HSE06 on r2SCAN+rVV10 geometries predicts that ferroelectric orthorhombic (Pca2_1) ZrO2 with 1.56% uncompensated oxygen vacancies (per O site) (clamped to the polar phase's (111) plane at -2% biaxial strain, in its own lowest orientation, Zr32O63 cell) (remark: not checked against measurements) has an energy relative to the polar Pca21 film of -0.5 meV per formula unit.

a mean-field microkinetic model on rev-vdW-DF2 (worse than guessing on published processes) predicts that thermal ALD of Ru on Ru(0001) from Ru(dmbd)(CO)3, then HCOOH (doses: 10 Pa for 2 s then 100 Pa for 10 s, with 5 s purges, dmbd: 2,3-dimethylbutadiene) (remark: this model missed its lab check; the model has no sink for the precursor's carbon, so any that stays limits growth; self-limited growth, with solid C favoured) has a net Ru growth per cycle (300 °C) of 0.79 atoms/nm².

LAK on r2SCAN geometries gives an O atom (bonded to 4 Zn; 3.58 Å from the defect) at interstitial H (charge -1; as a hydroxyl; nearest metals Zn at 2.4 Å, Zn at 2.5 Å, Zn at 2.5 Å, Zn at 2.8 Å and Zn at 3.1 Å) in a-Ga-Zn-O (cation ratio Ga:Zn = 1:5) (remark: such values missed their lab check; a learned potential made the glass; it may ionize in a larger cell; metals trap two of the electrons, and in HSE06 such forms are almost never as stable as charge +1) a quadrupole coupling C_Q of ¹⁷O of 2.10 MHz.

rev-vdW-DF2//r2SCAN+rVV10 gives the ligand transfer O* + CH3COCl → O-CO(CH3)* + Cl*, which hands Cl to a top Mo atom (originally bonded to 6 O) on bare α-MoO3(010) (1.29 nm² cell) (remark: not checked against measurements; the slab may be too thin) an adsorption energy before reaction (negative if bound) of -0.29 eV and a reaction energy (from the separated reactants to the product) of 0.38 eV.

PBEsol ΔSCF on r2SCAN+rVV10 geometries gives a C atom (in C6H14NSi; bonded to 3 H and C; one of 4 alike) of reacted SiH3(NiPr2) (split into C6H14NSi (on Pd) and 3 × H (on Pd)) on bare Pd(111) slab (coverage 0.95 per nm²) (remark: its lab check passed, but had no case like this; other products may be lower; the hole is probably overscreened in this small cell) a core-level C 1s binding energy (from the Fermi level, calibrated to one measured line) of 284.45 eV.

harmonic transition-state theory on rev-vdW-DF2 predicts that the reaction RuHCl(CO)3* + H* → RuCl(CO)3* + H2* on the Al/Ru-terminated RuAl(110) surface (remark: this method missed its lab check on barriers; only an estimate, as no saddle converged) has a log10 of the forward rate constant in s⁻¹ (200 °C, per site at unit coverages) of 0.5, a log10 of the forward rate constant in s⁻¹ (300 °C, per site at unit coverages) of 3.0, a log10 of the forward rate constant in s⁻¹ (400 °C, per site at unit coverages) of 4.8 and a log10 of the backward rate constant in s⁻¹ (300 °C, per site at unit coverages) of 1.9.

RPBE//rev-vdW-DF2 gives the elementary step NbBr5* → NbBr4* + Br* on the Si termination of NbSi2(10-12) at 7.8 nm⁻² Cl precoverage (1.53 nm² cell) (remark: the layer has a lower arrangement that the search missed; the surface itself rearranges; the layer rearranges into a higher form than its reference, and a lower one may exist; any barrier to entering the layer is left out) an energy of the transition state relative to the gas-phase reactant of 1.84 eV.

DD-RSH-CAM predicts that Au on Bi's site in BiSbTe3 (P2/m) (an ordered alloy) (remark: this charge state isn't settled) has a distance from the Au atom to its nearest neighbour, Te (charge -2) of 2.68 Å and a displacement of the Au atom from the lattice site (charge -2) of 1.26 Å.

LAK with a full core hole on r2SCAN geometries gives an O atom (neighbours Ga at 2.00 Å (which has 5 O), Zn at 2.10 Å (4 O), In at 2.14 Å (5 O), In at 2.43 Å (6 O); 1.91 Å from the defect) at an O vacancy (charge +2; the missing O was bonded to 2 In and 2 Ga; nearest metals Ga at 2.0 Å, Ga at 2.3 Å, In at 2.5 Å, In at 2.5 Å and Ga at 3.0 Å) in a-InGaZnO4 model prepared by cooling at 3 K/ps (1 eV broadening, energy scale calibrated to ZnO's measured peak) (remark: such values missed their lab check; a learned potential made the glass) an onset of the O K-edge absorption (where the cross-section reaches 0.25 Mb) of 531.56 eV, a centroid of the O K-edge absorption (over 528 to 548 eV) of 538.15 eV, a peak energy of the O K-edge absorption (1st of 2 peaks) of 534.3 eV and a peak energy of the O K-edge absorption (2nd of 2 peaks) of 537.9 eV.

r2SCAN gives a substitutional Bi dopant neighboring a substitutional Te dopant in diamond cubic Si (net spin 0 μB at charge +1 and 1 μB at charge 0) (remark: it has rearranged away from the named sites; depends on the cell's size; such energies were too low in their lab check) a vertical photoionization energy (electron release from charge 0) of 0.10 eV, a vertical emission energy if radiative (hole capture at charge 0) of 0.67 eV and a vertical photoionization energy (hole release from charge +1) of 0.73 eV.

rev-vdW-DF2 predicts that the band of the Si-O stretch of OH bonded to Si (mixed with the bend of OH bonded to Si; the lower in wavenumber of 2 such; one mode per cell) at the reacting site after the step O-H* + Ru(EtCp)(dmpd) → O-Ru(dmpd)* + EtCpH (dmpd = 2,4-dimethylpentadienyl) on hydroxylated α-cristobalite SiO2(101) (single silanols, 4.9 OH/nm²) (1.6 nm² cell) (remark: such values missed their lab check in r2SCAN+rVV10; the product may have lower forms) has a harmonic wavenumber of 891 cm-1.

PBEsol on r2SCAN+rVV10 geometries gives a free-standing (111) film of 5 cation layers cut from non-polar orthorhombic (Pbcn) ZrO2 (indexed on a 5.0 × 5.6 × 5.2 Å cell, with 4 H2O taken up on each face per 48 Å² cell) (remark: the same calculation in r2SCAN+rVV10 missed its lab check; the Pbcn crystal isn't quite a minimum; the bare film is only metastable) an energy change from the bare film (per H2O taken up, negative if favorable) of -1.219 eV.

r2SCAN predicts that an O atom (bonded to 2 In and 1 Zn; 3.60 Å from the defect) at an O vacancy holding one H (charge -1; as H on metal; the missing O was bonded to 2 In, 1 Ga and 1 Zn; nearest metals Zn at 2.0 Å, Ga at 2.1 Å, In at 2.3 Å, In at 2.5 Å and In at 3.2 Å) in amorphous In-Ga-Zn-O (In:Ga:Zn = 3:1:1) (remark: not checked against measurements; a learned potential made the glass; it may ionize in a larger cell; metals trap two of the electrons, and in HSE06 such forms are almost never as stable as charge +1; without the cell's charged background, about 0.2 eV higher per unit of positive charge; with the core hole its sign may differ) has an initial-state O 1s binding-energy shift (relative to its element's mean in the defect-free film) of -0.71 eV and an initial-state O 1s binding-energy shift (relative to the same atom without the defect) of -0.12 eV.

r2SCAN ΔSCF on r2SCAN+rVV10 geometries gives a surface Ti atom (bonded to 5 N, and to Si of the adsorbate; 0.1 Å below the adsorbate-free surface's top heavy atom) beside reacted SiI4 (split into I3Si (on Ti) and I (on Ti)) on clean TiN(100) (coverage 0.86 per nm²) (remark: its lab check passed, but had no case like this; other products may be lower) a core-level Ti 2p3/2 binding-energy shift (relative to the substrate's own line) of 0.01 eV, an initial-state part of the Ti 2p3/2 shift (relative to the substrate's own line) of -0.01 eV and a final-state (screening) part of the Ti 2p3/2 shift (relative to the substrate's own line) of 0.02 eV.

r2SCAN predicts that an O atom (bonded to 1 Ga and 2 Zn; to 1 Ga and 3 Zn without the defect; 3.25 Å from the defect) at an O vacancy (charge +2; the missing O was bonded to 1 In, 1 Ga and 1 Zn; nearest metals Ga at 1.9 Å, Zn at 2.0 Å, In at 2.6 Å, Ga at 3.3 Å and Ga at 3.3 Å) in amorphous In-Ga-Zn oxide (In:Ga:Zn = 2:1:2) (remark: not checked against measurements; a learned potential made the glass; includes a lasting rearrangement of the glass; without the cell's charged background, about 0.2 eV higher per unit of positive charge; with the core hole its sign may differ) has an initial-state O 1s binding-energy shift (relative to its element's mean in the defect-free film) of -0.27 eV and an initial-state O 1s binding-energy shift (relative to the same atom without the defect) of 0.08 eV.

HISS predicts that a substitutional Re impurity at the Al site in 2H-AlN (net spin 5 μB at charge -1 and 4 μB at charge -2, in a metastable form at charge -2) (remark: the carrier changes its orbital on the way; such barriers missed their lab check, and real ones can be far lower) has a Marcus capture barrier (electron capture at charge -1) of 0.00 eV.

r2SCAN+rVV10 predicts that Zn-doped monoclinic ZrO2 (P21/c) with Zn on 3.12% of cation sites and charge-compensating vacancies on 1.56% of O sites (clamped to the polar phase's (001) plane at +2% biaxial strain, in its own lowest orientation, one quasi-random Zr31ZnO63 cell) (remark: not checked against measurements) has an energy relative to the polar Pca21 film of -64.5 meV per formula unit.

G0W0 from r2SCAN + r2SCAN relaxation energies gives a substitutional Co impurity at the Sc site in cubic Sc2O3 (on the 8a site with 6 O neighbours at a mean 2.12 Å) (remark: less sure for a partly filled d or f shell; the host's gap may be too narrow; not converged with the cell's size; not checked against measurements) a transition level above valence band (+1/0) of 1.67 eV.

RPBE on r2SCAN geometries gives Zn migration by the vacancy mechanism in TaN (P-62m) (on Ta's site, paired with a vacancy of Ta) (remark: not checked against measurements; may not be converged with the cell's size) a solute-vacancy binding energy (positive if they attract) of -0.30 eV.

r2SCAN gives an O atom (bonded to 2 In, 1 Ga and 1 Zn; 3.50 Å from the defect) at two interstitial H from a split H2 (charge 0; as one H on metal and a hydroxyl; the metals nearest to either H are Zn at 1.7 Å, Zn at 1.8 Å, In at 2.7 Å, Zn at 2.7 Å and Zn at 2.7 Å) in amorphous In-Ga-Zn oxide (In:Ga:Zn = 5:1:6) (remark: not checked against measurements; a learned potential made the glass; with the core hole its sign may differ) an initial-state O 1s binding-energy shift (relative to its element's mean in the defect-free film) of 0.12 eV and an initial-state O 1s binding-energy shift (relative to the same atom without the defect) of 0.26 eV.

r2SCAN gives InAs (F-43m) (in tension along [210], other stresses relaxed) (remark: on a k-mesh that may miss the band edges) a calculated band gap (at 12.5% tensile strain) of 0.18 eV, a calculated band gap (at 15% tensile strain) of 0.15 eV, a calculated band gap (at 17.5% tensile strain) of 0.00 eV, a calculated band gap (at 20% tensile strain) of 0.00 eV, a calculated band gap (at 22.5% tensile strain) of 0.00 eV and a calculated band gap (at 24% tensile strain) of 0.00 eV.

LAK on r2SCAN geometries predicts that an O atom (bonded to 3 Ga; 3.14 Å from the defect) at interstitial H (charge +1; as a hydroxyl; nearest metals Ga at 2.3 Å, Ga at 2.4 Å, Zn at 2.5 Å, Zn at 2.6 Å and Ga at 3.1 Å) in amorphous In-Ga-Zn oxide (In:Ga:Zn = 1:4:1) (remark: such values missed their lab check; a learned potential made the glass) has a quadrupole coupling C_Q of ¹⁷O of 5.52 MHz.

PBEsol predicts that the band of the antisymmetric deformation of CH3 bonded to In and Mo (the higher in wavenumber of 2 such; one mode per cell) at the reacting site after the step InMe3 → InMe2* + Me* on bare molybdenum (110) substrate (1.1 nm² cell) (remark: such values missed their lab check in r2SCAN+rVV10; the product may have lower forms) has a harmonic wavenumber of 1353 cm-1.

PBEsol predicts that the band of the symmetric N-C stretch of CH3 bonded to N (one mode per cell) at the reacting site after the step SiMe3(NMe2) → SiMe3* + NMe2* on bare copper (100) substrate (1.0 nm² cell) (remark: the product may have lower forms) has a mean length of the stretching bonds of 1.458 Å.

one-shot HSE06 on r2SCAN+rVV10 orbitals and geometries gives a free-standing (211) film of 5 cation layers cut from antipolar orthorhombic (Pbca) HfO2 (indexed on a 10.0 × 5.2 × 5.0 Å cell, with 4 × (O replaced by 2 F) on each face per 89 Å² cell) (remark: this method missed its lab check; the k-mesh can miss a band edge) an ionisation energy (from the bulk band edge, mean of both faces) of 9.12 eV.

r2SCAN+rVV10 predicts that a short-circuited Rh(111)/wurtzite Al0.86Sc0.14N(0001)/Rh(111) capacitor (8 cation planes thick, ordered alloy with zigzag chains of the rarer cation, fcc Rh strained to fit the film, abrupt single-domain model, at the interface that the polarization points toward) (remark: not checked against measurements) has an areal density of contacts from the film's Sc to the electrode's Rh of 8.2 per nm², a shortest length of contacts from the film's Sc to the electrode's Rh of 2.54 Å and a mean length of contacts from the film's Sc to the electrode's Rh of 3.22 Å.

LAK on r2SCAN geometries predicts that an In atom (bonded to 4 O and 1 H; to 5 O without the defect; 1.91 Å from the defect) at an O vacancy holding one H (charge -1; as H on metal; the missing O was bonded to 1 In and 3 Ga; nearest metals In at 1.5 Å, Ga at 1.7 Å, Ga at 2.1 Å, Ga at 2.7 Å and Ga at 3.0 Å) in a-In-Ga-O (cation ratio In:Ga = 1:1) (remark: such values missed their lab check, which had only other elements; a learned potential made the glass; metals trap two of the electrons, and in HSE06 such forms are almost never as stable as charge +1; includes a lasting rearrangement of the glass) has a quadrupole coupling C_Q of ¹¹⁵In of 268 MHz.

LAK on r2SCAN geometries gives an O atom (bonded to 1 In and 2 Ga; 2.65 Å from the defect) at interstitial H (charge -1; as a hydroxyl; nearest metals Ga at 2.3 Å, Ga at 2.5 Å, In at 2.6 Å, In at 3.1 Å and In at 3.2 Å) in amorphous In-Ga-Zn-O (In:Ga:Zn = 3:2:1) (remark: such values missed their lab check; a learned potential made the glass; metals trap two of the electrons, and in HSE06 such forms are almost never as stable as charge +1; includes a lasting rearrangement of the glass) a quadrupole coupling C_Q of ¹⁷O of 5.12 MHz.

LDA gives wurtzite GaN co-doped with Zn (8.33% of cation sites) and Hf (8.33% of cation sites) ((0001) film at +2% biaxial strain, one quasi-random Ga40Zn4Hf4N48 cell) (remark: the same calculation in r2SCAN+rVV10 missed its lab check) an optical permittivity perpendicular to c of 6.16 and an optical permittivity along c of 6.31.

ωB97X-D3(BJ) gives the protonolysis reaction RhCl3 + HN(CH3)2 → Rh(N(CH3)2)Cl2 + HCl in the gas phase a H-Cl distance (new bond in the second product) of 1.28 Å and a H-Cl Mayer bond order (new bond in the second product) of 0.99.

r2SCAN+rVV10 gives Re_6/ZnO(10-10) (wurtzite, bare surface) (lowest flat-lying form) a shortest Re-Re distance within the cluster of 2.23 Å, a shortest distance to a surface O atom of 1.95 Å, a net Bader charge on the cluster of 1.34 e, a net Hirshfeld spin moment on the cluster of 1.4 μB and an adhesion energy against the free cluster frozen in this shape (positive if bound) of 10.26 eV.

PBEsol + Kubo-Greenwood predicts that a random distribution of Ga on the Al sublattice of ScAl3 (Pm-3m) (25.0 per 100 lattice sites, or 33% of the Al sites, atoms at rest, averaged over directions) (remark: the extrapolation to zero broadening is over 20% unsure) has a residual resistivity of 5.4 μΩ cm and a residual resistivity per defect concentration of 0.22 μΩ cm per % of sites.